CSi2 in P3m1, (11-20) surface, 6.4 Å film
functional: DFT-PBEsol
surface energy: 1.48 J/m2